First-principles data

According to Boltzmann equation in the hybrid HSE06, with Zn's mass set to 24.3, MgZnSn₃O₈ (magnesium zinc tin oxide) (space group P6₃mc, No. 186) (temperature: 300, mass of: Zn, mass: 24.3) has an average κ_L at 300 K (HSE06 BTE, one element's mass modified) of 13.19 W/mK, a phonon thermal conductivity κ_ph in the best heat-conducting direction at 300 K from HSE06 Boltzmann transport, with the mass of one atomic species altered of 15.80 W/mK, a phonon thermal conductivity κ_ph in the lowest-κ direction at 300 K, from the Boltzmann equation with the HSE06 hybrid functional and a modified mass for one element of 7.97 W/mK, a lattice thermal conductivity anisotropy ratio κ_max/κ_min at 300 K (BTE, HSE06, one element's mass changed) of 1.98, an average isotopically pure lattice thermal conductivity at 300 K (BTE, HSE06, atomic mass of one element changed) of 13.62 W/mK and an average fractional linewidth Γ/ω at T = 300 K from the HSE06 phonon BTE with a fictitious mass for one atomic species of 1.31 %.
At the HSE06 level, SrCaO₂ (strontium calcium oxide) (space group P4/mmm, No. 123) shows a calculated E_g^dir of 4.94 eV and a calculated band-gap energy (incl. SOC) of 4.90 eV.
According to r²SCAN+U, Cu₂MgPtO₄ (copper magnesium platinum oxide) (space group Cmmm, No. 65) has a net spin moment of 0.0 μ_B/atom.
At the HSE06 level, YSi₃O (space group P3̄m1, No. 164) shows a calculated energy band gap of 1.1 eV.
At the a calculation of effective masses (r²SCAN on HSE06's structure, without spin-orbit coupling) level, AcCrS₃ (actinium chromium sulfide) (space group Pnma, No. 62) shows an electron effective mass in the lightest direction of 0.56 m0, an electron effective mass in the heaviest direction of 1.82 m0, a m*_DOS,e of 0.94 m0, an interband spacing to the next-higher band at the electron band edge of 0.26 eV, a smallest vertical gap to the next band up among states near the conduction band edge of 0.06 eV and an energy of the lowest opposite-spin conduction state above the conduction band minimum of 0.00 eV.
According to r²SCAN, with independent particles, TaWCuAl5 (space group Pmm2) has a film k at 365 nm of 2.85 and a 365 nm refractive index (RI) of the film of 3.78.
At the phonons alone in r²SCAN, at 300 K level, InCu₂SeS₂ (space group Cc, No. 9) shows a r2SCAN electron mean free path at 300 K of 7.9 nm.
According to r²SCAN+DMFT at 600 K with no U on the anions, Ba2Ni3N2 (space group Cmce) (double counting: following, bands: r2scan, kelvin: 600, wavelength: 5000) has an E_g from paramagnetic DMFT optics of 0.0 eV, a 5000 nm optical reflectivity within DMFT of 74 %, an absorption coefficient at a wavelength of 5000 nm from dynamical mean-field theory of 20.9 per μm, a DMFT optical spectral weight below 0.5 eV relative to band theory of 88 %, a share of incident solar energy absorbed by a flat surface in DMFT of 65 % and a visible light transmittance of a 10 nm metal film (DMFT) of 57 %.
At the r2SCAN level, MnCo3 (space group Fm-3m) shows a bulk modulus K of 186 GPa.
At the r2SCAN level, SbSe (space group Cmce) (element: Sb) shows an average Sb 3d5/2 screening shift of 0.41 eV.
At the r2SCAN level, CuTa3O8 (space group P-62m) shows a ρ of 9.11 g cm⁻³, a signed distance to the hull of all other phases (positive above) of 85 meV atom⁻¹ and a crystal binding energy relative to isolated atoms of 6.89 eV per atom.
At the HSE06 with spin-orbit coupling where it matters, averaged at 300 K, over all directions level, ZnRe2O8 (space group P-3m1) shows an avg. m_h* at the HSE06 level of 3.75 m0.